DFT results

| Crystal | Space group | Theory | Remark | Result |
|---|---|---|---|---|
| C9H4OF4 | #1 | r2SCAN+rVV10 | - | mean Bader charge (H) 0.09 e |
| W2MoTe6 | P-6m2 | r2SCAN + spin-orbit coupling | - | valence spin splitting 550 meV |
| Au2 Cu1 Pd1 | #123 | r²SCAN | - | field gradient Vzz (Au) -8.76 ×10²¹ V/m²; field gradient's asymmetry (Au) 0.60; quadrupole coupling size (Au) 116 MHz; highest NQR line (Au) 61.3 MHz |
| Au2 Ni1 Sn4 | #166 | r²SCAN | - | quadrupole coupling size (Au) 107 MHz; highest NQR line (Au) 53.4 MHz |
| Cl2 Cr2 S1 Se1 | #25 | r2SCAN + spin-orbit coupling | - | orbital moments (spins along b, Se) 0.007 μB |
| Cr1 Mo1 Sc2 | #99 | r²SCAN | - | elastic constant (C12) 9.7 GPa |
| In3 Ni1 Ti12 | #123 | r²SCAN | - | energy above hull 38 meV/atom; cohesive energy 4.42 eV/atom; states at Fermi level 0.49 per eV per atom; unenhanced Sommerfeld coefficient 18.6 mJ/(mol K²); density 5.70 g/cm³ |
| LaCoPdSi2 | I-4m2 | r2SCAN + spin-orbit coupling | - | magnetic anisotropy constant 0.31 MJ/m³; magnetic anisotropy energy 0.17 meV per magnetic atom |
| Cr1 Fe14 Si1 | #65 | r2SCAN + spin-orbit coupling | - | magnetic anisotropy constant 0.092 MJ/m³; magnetic anisotropy energy 0.0072 meV per magnetic atom; magnetic anisotropy field 0.11 T; magnetic hardness parameter 0.17; bound on the energy product 174 kJ/m³ |
| Cl8 O2 Se2 Sn1 | #15 | r2SCAN+rVV10 | - | rms displacement at 298 K (Se, a) 0.161 Å; rms displacement at 298 K (Se, b) 0.152 Å; rms displacement at 298 K (Se, c) 0.162 Å; rms displacement at 298 K (Cl, a) 0.202 Å; rms displacement at 298 K (Cl, b) 0.193 Å; rms displacement at 298 K (Cl, c) 0.200 Å |
| Co1 Cr2 Ge1 O6 | #146 | r²SCAN | - | Curie temperature 140 K; mean field temperature 212 K; magnon bandwidth 45 meV; spin wave stiffness 158 meV Å²; exchange stiffness 1.9 pJ/m |
| Cs2TeBr6 (111) [Fm-3m]/Bi2Te2Se (0001) [R-3m] heterojunction | - | r2SCAN+rVV10 with HSE06 band edges | this method missed its lab check | conduction offset (film less substrate) 1.25 eV |